Crystal; Space group; Case; Functional; Remark; Formation energy ΔE_f with the Fermi level at the center of the bandgap [eV]; Most stable charge state with the Fermi level at midgap [e]
tetragonal lead(II) titanate; P4mm; tantalum substituting for lead (Ta_Pb), each chemical potential set to the energy per atom of the pure element; r2SCAN with HSE06 band edges; not checked against measurements; -3.08; 3